Calculated properties

initially unpassivated silicon (111), 2×2 adatom model with rest atoms, after adsorbing 10.4 hydrogen atoms per nm², 1.53 nm² cell by r²SCAN+rVV10 (remark: a rebuilt layer, which a real surface needn't reach) → ⟨q<sub>Bader</sub>⟩, added H, CN_Si = 1 -0.67 e, d(H-Si), mean for added H bonded to 1 Si 1.492 Å
Nb [Im-3m], Cu solute by RPBE on r²SCAN geometries (remark: the same calculation in r2SCAN missed its lab check on differences between solutes) → equilibrium activation enthalpy of vacancy-assisted diffusion, with its most stable site as the zero of energy 3.27 eV
amorphous mixed oxide of indium, gallium and zinc in the atomic proportions 4:2:3, O atom (bonded to 2 In and 1 Zn; 2.62 Å from the defect) at an O vacancy holding two H (charge 0; as two H on metals; the missing O was bonded to 4 In; nearest metals In at 2.1 Å, In at 2.2 Å, In at 2.6 Å, In at 2.6 Å and In at 3.3 Å) by DFT-r2SCAN (remark: not checked against measurements; a learned potential made the glass; with the core hole its sign may differ) → initial-state contribution to the O 1s binding energy shift from the average over O atoms in the defect-free film -0.30 eV, O 1s binding energy shift without final-state effects, relative to the same atom in the absence of the defect 0.33 eV
a-InGaZnO<sub>4</sub> at a low density of 5.24 g/cm³, O atom (bonded to 2 In and 1 Zn at 1.93 to 2.15 Å), defect-free, quenched sample 3 by r²SCAN with semicore states (remark: such values missed their lab check; a learned potential made the glass) → ¹⁷O quadrupolar coupling constant C_Q 4.56 MHz
the gas-phase reaction Ag(acac) → Ag + acac, acac: acetylacetonato by PBE0-D3(BJ) → initial-state Ag-O bond length for the ligand that is lost 2.173 Å, total Wiberg-Mayer bond order to the dissociating ligand 0.49, Σq_Bader over the atoms of the leaving ligand, reactant state -0.70 e, electronic dissociation energy to frozen fragments 285 kJ mol⁻¹
aqueous-phase [PtCl(OH)<sub>3</sub>(H<sub>2</sub>O)<sub>2</sub>], octahedral, singlet by B3LYP-D4/C-PCM with 12 explicit outer waters → mean distance from platinum to the coordinated chlorine atoms 2.355 Å, mean bond length ⟨Pt–OH⟩ 2.001 Å, mean platinum–oxygen distance for inner-sphere water ligands 2.067 Å, number of hydrogen bonds donated to outer-sphere water molecules 7, number of H-bonds accepted by the solute from the outer waters 7
hexafluorobutadiene adsorbed on fluorinated β-Ga2O3(010), with 2.9 terminal F and 8.7 bridging F per nm², coverage 0.73 per nm², intact by r²SCAN+rVV10 (remark: the surface is metastable, as it has a lower form) → deformation energy of the surface 0.15 eV, distortion energy of the adsorbate, E<sub>dist</sub>,ads 0.12 eV, interaction energy between the deformed adsorbate and the deformed surface -1.28 eV, nonlocal dispersion contribution to the adsorption energy -0.43 eV
a free-standing (201) film of 5 cation layers cut from antipolar orthorhombic (Pbca) HfO2, indexed on a 10.0 × 5.2 × 5.0 Å cell, bare by r²SCAN+rVV10 (remark: not checked against measurements; it may have no barrier to the lower form; only metastable) → mean cation Bader charge Q<sub>B</sub> in cation layer 1 from the higher-vacuum-level side 2.58 e, mean cation Bader charge Q<sub>B</sub> in cation layer 2 from the higher-vacuum-level side 2.64 e, mean cation Bader charge Q<sub>B</sub> in cation layer 3 from the higher-vacuum-level side 2.66 e, mean cation Bader charge Q<sub>B</sub> in cation layer 4 from the higher-vacuum-level side 2.64 e, mean cation Bader charge Q<sub>B</sub> in cation layer 5 from the higher-vacuum-level side 2.58 e
solute Al at a Σ = 3 (110) twist boundary in BCC Mo, substituting on the most open Mo site, one solute atom per 0.84 nm² by DFT-r2SCAN (remark: this method missed its lab check) → impurity segregation energy with respect to the substitutional position in bulk Mo (negative = attractive) 0.15 eV
the aqueous reaction H2O2 + H16OSi10 (SMILES O[Si]12[SiH2][SiH]3[SiH2][SiH]([SiH2][SiH]([SiH2]3)[SiH2]1)[SiH2]2) → H2O + H16O2Si10 (SMILES O[Si]12O[SiH2][SiH]3[SiH2][SiH]([SiH2][SiH]([SiH2]3)[SiH2]1)[SiH2]2), undissociated molecules at 1 mol/L in pure water, no explicit solvent by ωB97M-V/SMD//B3LYP-D4 (remark: checked against only a few measurements) → Gibbs free energy change for the reaction at 25 °C -499.2 kJ mol⁻¹, electronic reaction energy -513.9 kJ mol⁻¹
the reaction HCN* → CN* + H* on Ir(211) by harmonic transition-state theory on rev-vdW-DF2 (remark: this method missed its lab check on barriers) → log10 k<sub>f</sub>(200 °C) in s⁻¹ 8.1, log10 k<sub>f</sub>(300 °C) in s⁻¹ 8.9, log10 k<sub>f</sub>(400 °C) in s⁻¹ 9.4, log10 of the reverse rate coefficient in s⁻¹ per surface site at 300 °C, for unit coverages of the reacting species 5.0, log10 of the reaction probability per incident gas molecule at 300 °C 0.0
diamond (C), fluorine on a lattice site, charge +2, 1 unpaired electron by PBEsol (partly with r²SCAN force constants) + T-matrix (remark: not checked against measurements; leaves out scattering by the defect's spin or reorientation; from a small supercell, whose images affect the defect strongly; rough, as a distortion around the defect is nearly unstable; rough, as it relaxed to another structure than r2SCAN's; that move may be an artifact of one k-point) → resonant frequency of phonon–defect scattering 4.7 THz
gas-phase dissociative electron attachment e⁻ + InH2(NHtBu) → InH2 + NHtBu⁻ by PBE0-D3(BJ)//ωB97X-D3(BJ) (remark: not checked against measurements) → thermochemical onset at 0 K 2.28 eV
amorphous SiO<sub>2</sub> surface with an OH density of 4.1 nm⁻², (3-aminopropyl)triethoxysilane adsorbed, 1.45 nm² cell, gas at 10 Pa by transition-state theory on ωB97M-V//r²SCAN+rVV10 (remark: not checked against measurements; one patch of a glass that a learned potential made; the slab has a lower form) → log10 of the equilibrium fractional coverage by the intact molecule at 250 °C, ignoring reactions -1.4
amorphous GeO2, reaction Ge-O + HF → Ge-F + H-O of one molecule with one Ge-O bond, at one 1.75 Å bond picked as typical, with the attacked Ge bonded to 4 O, and the leaving O to 2 Ge at an angle of 132° to the bond by PBE0-D3(BJ) on r²SCAN+rVV10 geometries (remark: the same calculation in r2SCAN+rVV10 missed its lab check on reaction energies; a learned potential made the glass; the attacked bond doesn't fully break) → product-state energy with the free molecule plus empty glass as the zero of energy (negative = more stable) 0.05 eV
SiO<sub>2</sub> on Si<sub>0.5</sub>Ge<sub>0.5</sub>(001) with the in-plane lattice parameter of the Si<sub>0.5</sub>Ge<sub>0.5</sub> fixed to that of Si, Si dangling bond (backed by two Si and one Ge, a centre of the Pb family) near the interface, 0.9 Å into the Si0.5Ge0.5 from interface 1, total charge +1, reaction: Si-H + H on an anion → bare Si + H2 by DFT-r2SCAN (remark: one path at one site in one model; the reactants have a lower arrangement; a lower spin state wasn't relaxed; the same calculation in HSE06 missed its lab check) → E(initial) − E(neutral DB) − E(H<sub>2</sub>, gas) − E(hole at Si<sub>0.5</sub>Ge<sub>0.5</sub> VBM) 0.38 eV
Y<sub>11</sub>Ni<sub>4</sub>In<sub>9</sub> [Cmmm], r2SCAN structure, axes c < a < b by HSE06 + Boltzmann transport with a constant mean free path (remark: not checked against measurements) → relative resistivity change in a transverse magnetic field (orbital effect, averaged over three axes, B times mean free path of 100 T nm) 4.7 %, relative resistivity change in a transverse magnetic field (orbital effect, averaged over three axes, B times mean free path of 1000 T nm) 100 %, orbital magnetoresistance with field parallel to current (average of three axes, B times mean free path = 100 T nm) 2.1 %, orbital magnetoresistance with field parallel to current (average of three axes, B times mean free path = 1000 T nm) 24 %
Hf(MeCp)2Me(OMe) adsorbed on W(110), with half a layer of O in threefold hollows (2×1), coverage 0.59 per nm², intact by r²SCAN+rVV10 (remark: at best metastable, as a reacted form is lower in r2SCAN+rVV10) → shortest bond from adsorbate C to surface W 2.32 Å, largest change in Hf–C bond distance upon adsorption 0.214 Å, largest change in Hf–O bond distance upon adsorption -0.022 Å, largest change in C–O bond distance upon adsorption 0.012 Å
wet-etch step in which aqueous NH<sub>2</sub>OH, reacting through its O, breaks the Si-O bond of Si(OSiH<sub>3</sub>)<sub>3</sub>-OH (cluster model for SiO<sub>2</sub>), 3 further explicit waters, etchant at 1 mol/L, associative path by B3LYP-D4/C-PCM (remark: this method missed its lab check) → free energy rise between the two structures that determine the ωB97M-V barrier (25 °C) 81.7 kJ mol⁻¹
the aqueous cleavage of the Si-N bond of Si(OH)3-N(CH3)2 (a cluster model of SiCN) by water (helped by H3PO4), 3 further explicit waters, etchant at 1 mol/L, associative path by ωB97M-V/SMD//B3LYP-D4 (remark: this method missed its lab check; the change with temperature is unreliable; ωB97M-V's Si-N barriers are far below those from measured etch rates) → Gibbs energy of activation at 80 °C taken as the largest increase from the reactants or any preceding minimum on or off the reaction path 32.9 kJ mol⁻¹, common logarithm of the transition-state theory (TST) rate per bond per second in 1 molar etchant at 80 °C 8.0, Gibbs energy of activation at 160 °C taken as the largest increase from the reactants or any preceding minimum on or off the reaction path 33.6 kJ mol⁻¹, common logarithm of the transition-state theory (TST) rate per bond per second in 1 molar etchant at 160 °C 8.9
hydroxylated α-Al2O3(0001), with 15.3 bridging OH per nm², band of the bend of OH bonded to two Al (the 3rd highest in wavenumber of 3 such; one mode per cell) at the reacting site after the step O-H* + SiMe3(NMe2) → O-SiMe3* + HNMe2, 1.4 nm² cell by r²SCAN+rVV10 (remark: such values missed their lab check in r2SCAN+rVV10; the product may have lower forms; less sure, as it couples to atoms that were held) → harmonic frequency 761 cm-1
interstitial H atom near the interface of Al<sub>2</sub>O<sub>3</sub> with GaN(0001), 3.7 Å into the amorphous Al2O3 from interface 1, the Ga face, (0001), of GaN against Al2O3, bonded to 1 O at charge +1, bonded to 1 Al at charge -1 by DFT-HSE06 (remark: one site in one model; a metastable level; this method missed its lab check) → E<sub>T</sub>,vert(0→-1) − E<sub>V</sub>(GaN) 3.59 eV, relaxation energy after the vertical transition from charge 0 to -1 2.57 eV, mass-weighted distortion ΔQ (0/-1) 3.6 amu^½ Å
gaseous PtBr3⁺, singlet, cation of: platinum tribromide by ωB97X-D3(BJ) → Pt–Br distance (center to ligand) 2.274 Å, θ(Br–Pt–Br) 107 deg
O vacancy with added NH near the interface of amorphous HfO<sub>2</sub> on amorphous InGaZn<sub>4</sub>O<sub>7</sub>, 0.6 Å into the amorphous InGaZn4O7 from interface 1 by HISS (remark: one site in one model; a nearby site is lower; a lower state of another sort isn't counted; includes a wider rearrangement of the stack; a lower structure may be missing; the passivant doesn't stay bonded at the defect; not checked against measurements) → E<sub>pass</sub> (N<sub>2</sub> and H<sub>2</sub> molecular references, < 0 if exothermic) at E<sub>F</sub> = E<sub>midgap</sub> of amorphous InGaZn<sub>4</sub>O<sub>7</sub> 0.61 eV, passivation reaction energy ΔE (reactant NH<sub>3</sub>, product H<sub>2</sub>, negative if exothermic), E<sub>F</sub> at amorphous InGaZn<sub>4</sub>O<sub>7</sub> midgap 1.84 eV
gas-phase reaction MoOF4 + SiCl(OSiH3)3 → MoOClF3 + SiF(OSiH3)3, second reactant: a molecular model of a chloride; surface modeled: silica by PBE0-D3(BJ)//ωB97X-D3(BJ) (remark: not checked against measurements) → Δ<sub>r</sub>H(298 K) -32.1 kJ mol⁻¹
OH/H<sub>2</sub>O-terminated GaN(0001) (3:1, one ligand on every top Ga) after HCl adsorption at 5.7 nm⁻², 1.05 nm² cell by r²SCAN+rVV10 (remark: a rebuilt layer, which a real surface needn't reach; the polar slab has an unscreened field; the starting surface has a lower form) → mean Bader charge before the modification, lifted surface N bonded to 1 H of the added atoms -1.66 e, mean net Bader charge after modification, lifted surface N atoms bonded to 1 added H atoms -1.17 e, average length of the intact N–Ga back bonds before surface modification (lifted surface N bonded to 1 added H) 1.945 Å, avg. N–Ga backbond length, post-modification (intact bonds only, raised surface N with 1 added H attached) 2.048 Å
clean Ru(0001) surface, surface Ru atom (bonded to 9 Ru, and to O and C of the adsorbate; level with the adsorbate-free surface's top heavy atom) beside reacted tricarbonyl(2,3-dimethylbutadiene)ruthenium (split into C8H10O2Ru (on Ru) and CO (on Ru)), coverage 0.99 per nm² by r²SCAN on r²SCAN+rVV10 geometries (remark: other products may be lower) → ground-state Bader charge of Ru 0.19 e, Bader charge on Ru in the core-hole state, including the charge of the hole -0.11 e
loss of one F atom from adsorbed IrF<sub>6</sub> to the Al/Ir-terminated IrAl(110) surface, leaving IrF<sub>5</sub>* and F* by optB88-vdW//rev-vdW-DF2 (remark: the same calculation in rev-vdW-DF2 missed its lab check; the surface itself rearranges; it probably has a faster way to split) → activation barrier relative to the adsorbed reactant 0.03 eV, energy of the activated complex relative to the reactant in the gas phase -4.67 eV
an intermediate of the gas-phase silylation Ir(MeCp)(cod) + SiH4 → Ir(SiH3)(cod) + MeCpH, singlet, whose only reacting bonds are the old Ir-C and the new Ir-Si; MeCpH: 1-methylcyclopentadiene, cod: 1,5-cyclooctadiene by r²SCAN-D4//ωB97X-D3(BJ) (remark: not checked against measurements) → ΔH(298 K) relative to separated reactants 20.7 kJ mol⁻¹
lanthanum-doped wurtzite Al<sub>0.67</sub>Sc<sub>0.33</sub>N (16.7% of cation sites), (0001) film at -2% biaxial strain, one quasi-random Al24Sc16La8N48 cell, uniform polarization reversal through the layered hexagonal structure by r²SCAN+rVV10 (remark: this method missed its lab check; real films switch at far lower fields) → intrinsic coercive field for forward switching, from the steepest slope of the energy path 34.8 MV/cm, intrinsic coercive field from max. dE/dP along the path, backward switching 32.2 MV/cm
Ni(cyclo[CCHCHCHCH])(CH2CHCH2) adsorbed on Al/Ni-terminated NiAl(110) precovered with 3.2 I per nm², 0.94 nm² cell by rev-vdW-DF2 (remark: this method missed its lab check on clean surfaces; the layer rearranges into a higher form than its reference, and a lower one may exist) → formation energy (reference species: Ni(s), CH<sub>4</sub>(g), H<sub>2</sub>(g)) 8.93 eV, ΔΔE_ads vs. clean surface (positive = weaker binding) 0.24 eV
gas-phase reaction InBr3 + H2S → InBr2(SH) + HBr by PBE0-D3(BJ) (remark: not checked against measurements) → ΔH<sub>rxn</sub> at 298 K 35.5 kJ mol⁻¹, reaction entropy at 298 K and 1 bar 8 J/(mol K)